tetragonal La-Cu-Zn-Ga compound LaCu<sub>2</sub>ZnGa (I-4m2) / r²SCAN / interband ε<sub>2</sub> at 3 eV 8.4 / interband ε<sub>2</sub> at 5 eV 6.8
trigonal La-Pt-Ga-Al compound La<sub>2</sub>Pt<sub>4</sub>GaAl (P-3m1) / r²SCAN / bare intraband plasma frequency ħω_p 4.82 eV / minimum Drude plasma frequency over polarization directions 4.21 eV / ħω of the lowest plasmon 12.48 eV / plasmonic figure of merit −ε′/ε″ at 633 nm 0.32 / opaque-surface solar absorptance α<sub>sol</sub> 41 % / VLT (10 nm film) 40 %
tetragonal SmCr<sub>2</sub>Si<sub>2</sub> (samarium chromium silicide) (I4/mmm) / r²SCAN / total magnetization excluding 4f moments 0.00 μB per formula unit
orthorhombic Yb<sub>3</sub>Pd<sub>4</sub>Ge<sub>4</sub> (ytterbium palladium germanide) (Immm) / r²SCAN / Ge 4s PDOS per atom integrated over occupied states 1.3 / occupied Ge 4s band center relative to the Fermi level -8.92 eV / Ge 4p PDOS per atom integrated over occupied states 2.8 / occupied Ge 4p band center relative to the Fermi level -3.00 eV
monoclinic Sr<sub>2</sub>CrTiO<sub>6</sub> (strontium chromium titanium oxide) (C2/m) / r²SCAN+U / conduction-band density-of-states effective mass 1.1 m_0 / effective DOS N<sub>c</sub> (T = 300 K) 2.8e+19 cm⁻³ / energy distance to the next-lowest conduction band with the same spin orientation 1.26 eV / effective hole mass 2.8 m_0 / m<sub>h</sub>* (DOS) 3.7 m_0 / effective density of states for holes at T = 300 K 1.8e+20 cm⁻³
hexagonal Pd<sub>2</sub>SbTe<sub>2</sub> (P6<sub>3</sub>/mmc) / r²SCAN+rVV10 / N(E<sub>F</sub>) 0.42 per eV per atom
orthorhombic RaPaO<sub>3</sub> (radium protactinium oxide) (Pnma) / HSE / max. abs. magnetic moment per Pa atom (within atomic spheres) 0.78 Bohr magnetons
tetragonal V-W-Mo compound V<sub>3</sub>W<sub>4</sub>Mo (P4/mmm) / r²SCAN / V 3d PDOS per atom integrated over occupied states 3.9 / occupied V 3d band center relative to the Fermi level -1.67 eV / W 5d PDOS per atom integrated over occupied states 5.0 / occupied W 5d band center relative to the Fermi level -2.36 eV / Mo 4d PDOS per atom integrated over occupied states 5.3 / occupied Mo 4d band center relative to the Fermi level -2.80 eV
cubic Laves phase NpFe<sub>2</sub> / r²SCAN / abs(m<sub>spin</sub>) on Np (SOC) 3.70 Bohr magnetons / abs(m<sub>spin</sub>) on Fe (SOC) 2.48 Bohr magnetons / net μ<sub>spin</sub> (SOC) 0.22 μB per formula unit
orthorhombic Ca-Zn-Ga compound Ca<sub>4</sub>ZnGa<sub>3</sub> (Pmm2) / r²SCAN / plasma frequency 3.60 eV / root-mean-square Fermi velocity 5.08 ×10⁵ m/s / figure of merit ρ<sub>0λ</sub> 21.2 ×10⁻¹⁶ Ω m² / ħω_p,min 1.62 eV / plasma frequency along the direction where it is highest 5.32 eV / electrical resistivity times electron mean free path (ρ·λ) for transport along the best axis 11.3 ×10⁻¹⁶ Ω m²
monoclinic Cs<sub>2</sub>GeSe<sub>2</sub>S (C2/m) / r²SCAN+rVV10 / elastic shear modulus 7.0 GPa / Young's modulus of elasticity 18.3 GPa / ν 0.31 / density 4.06 g/cc / inverse volume compressibility 15.4 GPa / Ranganathan–Ostoja-Starzewski anisotropy index 3.4
monoclinic Pt-Cu-Zn compound PtCu<sub>6</sub>Zn<sub>2</sub> (C2/m) / r²SCAN / ε<sub>1</sub> at 633 nm -13 / imaginary part of the relative permittivity at 633 nm 7.9
Ca2SiO4 (P21/c) / r²SCAN / m<sub>e</sub>* at 14° from the ab-plane normal 0.49 m_0 / effective electron mass m*<sub>e</sub> (⊥ to that direction) 0.51 m_0
rhombohedral Sr<sub>2</sub>Au<sub>6</sub>AlSi (strontium gold aluminum silicide) (R-3m) / r²SCAN / E<sub>f</sub> -0.57 eV/atom
Cu3Zn4Al (C2/m) / r²SCAN / absorption cross section per unit volume of a small sphere in water from 400 to 700 nm 9.2 μm²/μm³ / absorption cross section per unit volume of a small sphere in water from 700 to 1350 nm 4.7 μm²/μm³
tetragonal V-Ni-Ir compound VNi<sub>2</sub>Ir (I-4m2) / r²SCAN / absorption cross section per unit volume of a small sphere in water from 400 to 700 nm 5.8 μm²/μm³ / absorption cross section per unit volume of a small sphere in water from 700 to 1350 nm 2.8 μm²/μm³